Crystal, Case, Theory, Remark, Result
second intermediate in the aqueous oxidation of the Ge-Si bond of GeH₂(SiH₃)-SiH₃ (a cluster model of SiGe) by H₂O₂, "6 further explicit waters, etchant at 1 mol/L, multistep oxidation; at this point: with the bond broken and nothing in its place", ωB97M-V/SMD//B3LYP-D4, -, q_IAO(central Ge) -0.44 e; leaving Si atom charge (IAO) 1.00 e
fourth transition state in the aqueous cleavage of the Ge-Ge bond of Ge(OH)F2-GeH3 (a cluster model of germanium) by HF2⁻, "3 further explicit waters, etchant at 1 mol/L, associative path; at this point: 2 H transfers", ωB97M-V/SMD//B3LYP-D4, -, q_IAO(central Ge) 1.91 e; leaving Ge atom charge (IAO) -0.32 e
fourth intermediate in the aqueous oxidation of the Ge-Sn bond of GeF3-SnH3 (a cluster model of GeSn) by HO2⁻, "3 further explicit waters, etchant at 1 mol/L, multistep oxidation; at this point: with the bond broken and nothing in its place", ωB97M-V/SMD//B3LYP-D4, -, q_IAO(central Ge) 0.99 e; leaving Sn atom charge (IAO) 1.05 e
second transition state in the aqueous cleavage of the Ge-Ge bond of GeH3-GeH3 (a cluster model of germanium) by OH⁻ with N(CH3)4⁺, "3 further explicit waters, etchant at 1 mol/L, its parts already together, direct path with no adduct; at this point: H transfer", ωB97M-V/SMD//B3LYP-D4, a structure keeps a stray imaginary mode, q_IAO(central Ge) 0.78 e; leaving Ge atom charge (IAO) -0.06 e